First-principles data

When Lu2TeS2 (space group Immm) is calculated with r2SCAN+rVV10, the κL along a at room temperature (BTE, r2SCAN) is 5.40 W m⁻¹ K⁻¹, the κ_lat,b (300 K, BTE, r2SCAN) is 5.33 W m⁻¹ K⁻¹, the κph ∥ c (300 K, BTE, r2SCAN) is 3.37 W m⁻¹ K⁻¹, the mean free path above which phonons carry half of the heat at room temperature (Boltzmann transport, r²SCAN) is 23.1 nm, the directionally averaged lattice thermal conductivity κl at room temperature for a monoisotopic composition (Peierls–Boltzmann equation, r2SCAN) is 4.74 W m⁻¹ K⁻¹ and the r2SCAN BTE 4ph share of heat-carrying phonon scattering at room temperature is 23.7 %.